Calculated properties

[r²SCAN+D3(BJ)] monoclinic MoReS3Te (Pm, No. 6), 2D sheet, 5L (remark: doubtful): vacuum work function = 3.88 eV
[r2SCAN] CaMgSc2Zn4 (R-3m), (10-10) surface, 5.4 Å film: vacuum work function = 3.14 eV
[MS-B86bl] tetragonal ZrPd5In4(110) slab (P4/mmm, No. 123), t_film = 9.4 Å: vacuum work function = 4.21 eV
[vdW-DF3-opt2] orthorhombic Ti3Sn(110) slab (Cmcm, No. 63), t_film = 15.0 Å: vacuum work function = 4.71 eV